{"compound": "Bi2Nb3S6", "space_group": "P63/mcm", "method": "r2SCAN", "remark": "metallic, and in good metals electrons carry most of the heat", "ratio of bulk to shear moduli (K/G)": 2.70, "longitudinal wave velocity [km s⁻¹]": 4.30, "transverse acoustic velocity [km s⁻¹]": 2.14, "average elastic wave velocity vm [km s⁻¹]": 2.40, "ΘD [K]": 252, "minimum lattice thermal conductivity κ_min [W/m-K]": 0.59}